First-principles data

Compound & Space group & Functional & Result \\
\hline
Cd30SnSe22S10 & #8 & HSE06 & calculated min. direct gap 1.38 eV \\
La2O2Te & #139 & HSE06 & calculated min. direct gap 3.06 eV \\
Rb2HgH4 & P21/m & HSE06 & calculated min. direct gap 4.27 eV; calculated band gap including spin-orbit coupling 4.10 eV \\
ordered Ba0.5Sr0.5Si2 & #62 & HSEsol & calculated min. direct gap 1.23 eV; calculated band gap including spin-orbit coupling 1.11 eV; density 3.55 g/cm³; energy above the convex hull of competing phases 17 meV per atom \\
Sn2SiSe4 & #62 & r2SCAN & calculated min. direct gap 1.40 eV; calculated band gap including spin-orbit coupling 1.31 eV \\
Be4Si3C5 & #119 & HSE06 & calculated min. direct gap 1.98 eV \\
Ba3Y2Ge3O12 & #230 & HSE06 & calculated min. direct gap 4.52 eV \\
β-NaFeO2-type CdGeN2 & - & HSE06 & calculated min. direct gap 2.31 eV; calculated band gap including spin-orbit coupling 2.31 eV \\